DFT results

NiIrTeO6 in P-31c by r2SCAN+U (remark: may be too low, without LO-TO splitting) → maximum phonon frequency 686 1/cm
K2PdSe2 in Immm, T = 300 K by r2SCAN+rVV10 → median MFP of heat-carrying phonons 19 nm, v_median of heat-carrying phonons 2.1 km s⁻¹, median relaxation time τ of the heat carriers 8.0 ps
epsilon-Zn(OH)2 by DFT (r2SCAN) (remark: signs depend on the cell's orientation) → piezoelectric strain tensor component d14 -16.6 pC/N, piezoelectric strain tensor component d25 -8.3 pC/N, piezoelectric strain tensor component d36 -11.1 pC/N
BaSbO2Cl in Cmcm, T = 300 K by DFT (r2SCAN) → intragrain lattice thermal conductivity along a for a grain size of 100 nm 2.3 W/m-K, lattice thermal conductivity along the b axis within a single 100 nm grain 1.1 W/m-K, c-axis lattice thermal conductivity of a single 100 nm grain 5.9 W/m-K